barium orthosilicate(010) (space group P21/m, monoclinic), 8.5 Å film; HSE06 hybrid DFT; calculated minimum direct energy gap 4.642 eV
W2CoNi(010) (space group C2/m, monoclinic), 8.3 Å film; HISS (remark: doubtful: it includes the strain energy of another functional's geometry); surface energy γ 2.71 J/m²
HfV2B6 (space group P-31m, trigonal), substitutional Ga impurity at the B site, 1 in 18; DFT (PBEsol); substitution energy E_sub 3.97 eV
CsYbS2 (space group P63/mmc, hexagonal), substitutional Br impurity at the S site, 1 in 16; r²SCAN+D3(BJ)-ATM; average DOS within approximately ±0.4 eV of the Fermi level 2.851 states/eV per atom
KFeAs(100) (space group P4/nmm, tetragonal), 5.8 Å film; DFT (PBEsol); E_vac − EF 2.04 eV
Sr6GeN2 (space group C2/m, monoclinic); HSE12s; calculated band-gap energy 0.00 eV
NbMnRuIr(110) (space group F-43m, cubic), 4.4 Å film; PBEsol+SOC; surface energy γ 2.40 J/m²
LiAgGa2S4 (space group I-4, tetragonal), substitutional Au impurity at the Ag site, 1 in 4; r2SCAN meta-GGA; substitution energy E_sub 0.70 eV